{"formula": "Zr2TiBi", "sg": "No. 63", "case": "uniaxially strained by -2.25% along [001]", "xc": "PBEsol", "density of states within about 0.2 eV of the Fermi level [states/eV per atom]": 1.115, "energy relative to the unstrained cell [meV/atom]": 2.054, "uniaxial stress, positive in tension [GPa]": -1.033}
{"formula": "Hf3Zr3PdSb2", "sg": "No. 189", "case": "+1.5% (0001) biaxial strain", "xc": "PBEsol", "density of states within about 0.2 eV of the Fermi level [states/eV per atom]": 0.568, "mean in-plane stress, positive in tension [GPa]": 3.402}
{"formula": "C10H4O2Se4", "sg": "No. 2", "xc": "HSE06+D3", "computed smallest direct gap [eV]": 1.606, "hole mass (harmonic mean over directions) [m_e]": 2.700}
{"formula": "C32H34N2O2S2", "sg": "No. 2", "xc": "DD-PBE0", "computed smallest direct gap [eV]": 2.417}
{"formula": "C28H24N2O4S4", "sg": "P-1", "case": "at 2 GPa", "xc": "HLE16", "computed band gap [eV]": 1.0}
{"formula": "In4Ga2N3As3", "sg": "No. 156", "case": "+1.5% (0001) biaxial strain", "xc": "r2SCAN", "volume [Å³ per atom]": 20}
{"formula": "SnPt2STe4Se", "sg": "No. 8", "case": "sheared by +4.5% between the [001] and [010] axes", "xc": "LDA", "density of states within about 0.2 eV of the Fermi level [states/eV per atom]": 0.209}
{"formula": "MgHg5Se6", "sg": "No. 146", "xc": "PBEsol", "volume [Å³ per atom]": 28}
{"formula": "Fe6GaAl", "sg": "P4/mmm", "xc": "HSE06", "remark": "doubtful: it relaxed to a cell whose proportions differ from the given one's by over 8%", "computed band gap [eV]": 0.0}
{"formula": "La2SbSe", "sg": "No. 227", "xc": "PET-OMat-S (machine-learned potential)", "transverse speed of sound in a polycrystal [km/s]": 2.169, "elastic Debye temperature [K]": 227.5}
{"formula": "fluorite-type GeO2", "xc": "rSCAN", "remark": "doubtful: it includes the strain energy of another functional's geometry", "formation energy [eV per atom]": -1.1, "measured": "GeO2 (quartz type, P3121): formation enthalpy -131.7 kcal/mol"}
{"formula": "Mg2TiO4", "sg": "Imma", "case": "at 4 GPa", "xc": "MACE-MPA-0 (machine-learned potential)", "volume [Å³ per atom]": 11}
{"formula": "TaMoCo3Ni3", "sg": "Amm2", "xc": "PBEsol", "elastic Debye temperature [K]": 482.1}
{"formula": "La2Pt3Hg3", "sg": "No. 38", "xc": "optB88-vdW", "formation energy [eV per atom]": -0.9}
{"formula": "C2H8NO2P", "sg": "No. 14", "xc": "MACE-MPA-0+D3(BJ) (machine-learned potential)", "remark": "doubtful: it relaxed to a cell whose proportions differ from the given one's by over 8%", "volume [Å³ per atom]": 9}
{"formula": "Ba2CdAs2", "sg": "No. 72", "xc": "WC", "remark": "doubtful: it includes the strain energy of another functional's geometry", "formation energy [eV per atom]": -1.0}
{"formula": "brownmillerite-type Sr2In2O5", "case": "-1.5% strain along the [010] axis, no transverse cell relaxation", "xc": "PBEsol", "energy relative to the unstrained cell [meV/atom]": 2.293, "uniaxial stress, positive in tension [GPa]": -2.800}
{"formula": "ZnGa2SnO6", "sg": "No. 146", "xc": "r2SCAN", "volume [Å³ per atom]": 11}
{"formula": "Zn4S2SeTe", "sg": "Fmm2", "xc": "HSE06", "volume [Å³ per atom]": 23}
{"formula": "Nb2Cu", "sg": "No. 194", "case": "pressurized to 5 GPa", "xc": "LDA", "density of states within about 0.2 eV of the Fermi level [states/eV per atom]": 0.851}
{"formula": "MoPt2", "sg": "Immm", "case": "+2% biaxial strain in the (010) plane", "xc": "MS-PBEl", "density of states within about 0.2 eV of the Fermi level [states/eV per atom]": 0.593, "mean Fermi velocity [10⁵ m/s]": 5.345, "energy relative to the unstrained cell [meV/atom]": 15.77, "mean in-plane stress, positive in tension [GPa]": 8.050}
{"formula": "Ti4AlC2O", "sg": "No. 187", "case": "constrained to the Ti4GaC2O lattice", "xc": "r2SCAN", "computed band gap [eV]": 0.0}
{"formula": "Zr4PbC2Se", "sg": "No. 187", "case": "constrained to the Zr4SnC2Se lattice", "xc": "MACE-MPA-0 (machine-learned potential)", "elastic constant C44 [GPa]": 80.11, "Poisson's ratio (Hill average)": 0.278, "longitudinal speed of sound in a polycrystal [km/s]": 5.661, "transverse speed of sound in a polycrystal [km/s]": 3.141, "elastic Debye temperature [K]": 402.8}
{"formula": "ordered TaSnS3.5Se0.5", "sg": "No. 156", "case": "pressurized to 2 GPa", "xc": "r2SCAN+D3(BJ)", "density of states within about 0.4 eV of the Fermi level [states/eV per atom]": 0.288}
{"formula": "ordered Mg0.625Zn0.375", "sg": "No. 65", "case": "constrained to the Mg5Au3 lattice", "xc": "r2SCAN", "mean distance to the nearest neighbour [Å]": 2.813, "mean distance from the Zn site to its first shell of neighbours [Å]": 2.897}
{"formula": "C7H4F2Se", "sg": "No. 11", "xc": "HSE06+D3", "lowest optical phonon at the zone centre (negative if imaginary) [cm⁻¹]": 21.75}
{"formula": "Cd3Sn2SeTe4", "sg": "No. 160", "xc": "r2SCAN", "remark": "doubtful: the cell's symmetry or starting geometry may have kept it from a lower structure", "density of states within about 0.2 eV of the Fermi level [states/eV per atom]": 0.182}
{"formula": "Ti3VSe8", "sg": "No. 164", "xc": "r2SCAN+rVV10", "magnetic moment [μB per atom]": 0.1}
{"formula": "Mg2Pb3Se4Te", "sg": "No. 44", "xc": "LDA", "hole mass (harmonic mean over directions) [m_e]": 0.971}
{"formula": "C4O2Te4", "sg": "No. 14", "xc": "r2SCAN+D3(BJ)", "formation energy [eV per atom]": 0.2}
{"formula": "SrCa2In2As4", "sg": "No. 2", "case": "P-1 ordering", "xc": "PBEsol", "energy relative to the C2/m order [meV/atom]": -3.809}
{"formula": "NaScSn2O6", "sg": "No. 123", "xc": "r2SCAN", "formation energy [eV per atom]": -2.0}